Calculated properties

Ta–O bond cleavage in TaO(OH)₂-OTaO(OH)₂ (a cluster model of Ta₂O₅) by HF₂⁻ in aqueous solution (no extra explicit H2O, [etchant] = 1 M, pathway where the new group coordinates to the metal first) was studied in r2SCAN-D4/SMD//B3LYP-D4 (remark: this method missed its lab check; in ωB97M-V/SMD it lies below a neighboring minimum, so is no barrier from that side; includes the metal's uptake of water; the metal may hold too few waters; with so few waters the separated reactants lie too high, so the etchant seems too reactive; forms with a further bridge, which can be much lower, were left out), where its Gibbs free energy of TS2 (Ta–F bond formation with H transfer) relative to the separated reactants at 25 °C equals -54.8 kJ/mol.

the aqueous cleavage of the Zn-O bond of Zn(OH)(H2O)2-OSn(OH)3 (a cluster model of an oxide of In, Ga, Zn or Sn, such as IGZO or ITO) by H2O2 (keeping its O-O bond) (3 added explicit waters, c(etchant) = 1 mol/L, via initial addition of the new group to the metal) was studied in LC-ωPBE-D3(BJ)/SMD//B3LYP-D4 (remark: this method missed its lab check; in ωB97M-V/SMD it lies below a neighboring minimum, so is no barrier from that side; includes the metal's uptake of water; the metal may hold too few waters; forms with a further bridge, which can be much lower, were left out), where its ΔG‡(TS2, H transfer) measured from the separated reactants at 25 °C equals -87.0 kJ/mol.

Si–Ge bond cleavage in Si(GeH₃)₂(OH)-GeH₃ (a cluster model of SiGe) by NH₂O⁻ in aqueous solution (3 additional explicit H₂O, etchant at 1 mol L⁻¹, associative reaction path) was studied in ωB97M-V/SMD//B3LYP-D4 (remark: this method missed its lab check; the vibrations don't confirm a saddle), where its G(TS2) − G(separated reactants) for the Si–Ge bond-breaking step at 25 °C equals -6.3 kJ/mol.

the aqueous cleavage of the In-O bond of In(OH)2(H2O)-OZn(OH)(H2O)2 (a cluster model of an oxide of In, Ga, Zn or Sn, such as IGZO or ITO) by H2O2 (keeping its O-O bond) (3 added explicit waters, c(etchant) = 1 mol/L, via initial addition of the new group to the metal) was studied in PBE0-D3(BJ)/SMD//B3LYP-D4 (remark: this method missed its lab check; in ωB97M-V/SMD it lies below a neighboring minimum, so is no barrier from that side; includes the metal's uptake of water; the metal may hold too few waters; forms with a further bridge, which can be much lower, were left out), where its ΔG‡(TS2, H transfer) measured from the separated reactants at 25 °C equals 0.2 kJ/mol.

the aqueous cleavage of the Hf-O bond of Hf(OH)₃-OY(OH)₂(H₂O) (a cluster model of doped or mixed HfO₂) by HCl (microsolvated by 3 additional H2O, c(preassociated etchant) = 1 mol/L, entering ligand first adds to the metal center) was studied in ωB97M-V/C-PCM//B3LYP-D4 (remark: this method missed its lab check; includes the metal's uptake of water; the metal may hold too few waters; forms with a further bridge, which can be much lower, were left out), where its G(TS2) − G(separated reactants) for the Hf–O bond-breaking step at 25 °C equals -152.3 kJ/mol and its G_rel of the product complex (25 °C, reference: infinitely separated reactants) equals -177.9 kJ/mol.

Within LC-ωPBE-D3(BJ)/SMD//B3LYP-D4, the hydrolytic cleavage of the Si-O bond in aqueous Si(CH₃)₂F-OSiH₃ (a cluster representing a low-k OSG dielectric) (associative route in pure H₂O, 3 explicit waters in addition to the reactants) (remark: this method missed its lab check; in ωB97M-V/SMD it lies below a neighboring minimum, so is no barrier from that side) is found to have a ΔG‡(TS2, H transfer) measured from the separated reactants at 25 °C of 89.0 kJ/mol and a Gibbs free energy of TS3 (Si-O bond cleavage and H transfer) relative to the separated reactants at 25 °C of 88.2 kJ/mol.

the aqueous cleavage of the Si-O bond of Si(OH)2-O in the ring Si(OH)2O(SiH2O)3 (a cluster model of SiO2) by two HF (3 further explicit waters, etchant at 1 mol/L, its parts already together, associative path) was studied in ωB97M-V/SMD//B3LYP-D4 (remark: this method missed its lab check; in ωB97M-V/SMD it lies below a neighboring minimum, so is no barrier from that side), where its ΔG‡(TS2, H transfer) measured from the separated reactants at 25 °C equals 27.4 kJ/mol.

Within ωB97M-V/C-PCM//B3LYP-D4, the Si-N bond-breaking reaction in wet etching of silicon nitride (modeled as a Si(NH₂)₃-NH₂ cluster) by aqueous HF₂⁻ with NH₄⁺ (associative reaction path, 1 M etchant as a preformed complex, 3 added explicit waters) (remark: this method missed its lab check) is found to have a ΔG‡(TS2, H transfer) measured from the separated reactants at 25 °C of -13.5 kJ/mol and a Gibbs free energy of the third intermediate (adduct) relative to the separated reactants at 25 °C of -28.1 kJ/mol.

the acid-hydrolytic rupture of the Si–N linkage of Si(NHSiH₃)₂F-NHSiH₃ (a molecular model of silicon nitride) by H₃O⁺ in aqueous media (3 additional explicit H₂O, etchant at 1 mol L⁻¹, associative reaction path) was studied in ωB97M-V/C-PCM//B3LYP-D4 (remark: this method missed its lab check; in ωB97M-V/SMD it lies below a neighboring minimum, so is no barrier from that side), where its ΔG‡(TS2, H transfer) measured from the separated reactants at 25 °C equals 37.2 kJ/mol and its G_rel of the 3rd TS (H transfer, T = 25 °C, zero at separated reactants) equals 34.6 kJ/mol.

the HF-mediated aqueous cleavage, with H₃O⁺, of the Si-Si bond of SiF₂-Si on a cage edge, in a ten-atom silicon cluster model capped with H mimicking a (100) face (associative reaction path, 1 M etchant as a preformed complex, 3 added explicit waters) was studied in ωB97M-V/SMD//B3LYP-D4 (remark: this method missed its lab check; no saddle was found, so a constrained structure stands in for it), where its G(TS2) − G(separated reactants) for the Si–Si bond-breaking step at 25 °C equals 91.4 kJ/mol.

Within r2SCAN-D4/SMD//B3LYP-D4, the aqueous cleavage of the Si-Si bond of SiH₂-Si on an edge of a ten-atom silicon cage capped with H, as on a (100) face (a cluster model of silicon), by OH⁻ with N(CH₃)₄⁺ (associative reaction path, 1 M etchant as a preformed complex, 3 added explicit waters) (remark: this method missed its lab check; no saddle was found, so a constrained structure stands in for it) is found to have a G(TS2) − G(separated reactants) for the Si–Si bond-breaking step at 25 °C of 45.1 kJ/mol.